Simulation summary

formula, symmetry, functional, remark, ΔH_mix relative to GaAlPSb (P2221) and GaAlNSb (P2221) [meV atom⁻¹]
Al₂Ga₂NPSb₂, #3, DFT (r2SCAN), doubtful: the cell and its end members may not have kept one structure, 29.30